* O vacancy with added N near the interface of monoclinic HfO2(001) on amorphous SiO2, 0.2 Å from interface 1, on the monoclinic HfO2 side: r2SCAN meta-GGA (remark: one site in one model; a metastable level in HSE06; includes a wider rearrangement of the stack; the same calculation in HSE06 missed its lab check) Et − EV (+1/0, m-HfO2) 2.02 eV